DFT results

1. triclinic Al$_5$InGa$_2$Sb$_4$As$_4$ in P1: hybrid DFT (HSE06) calculated density 4.471 g/cc, average distance from each atom to its closest neighbor 2.533 Å, unit cell dimension a 8.470 Å, b 8.470 Å, lattice constant c 8.556 Å, average distance d$_{avg}$ from Ga to the 4 nearest atoms 2.588 Å
2. Ta2VFe in Pm-3m: DFT (r2SCAN) calculated density 13.20 g/cc, average distance from each atom to its closest neighbor 2.661 Å, unit cell dimension a 6.178 Å, average distance d$_{avg}$ from V to the 8 nearest atoms 2.690 Å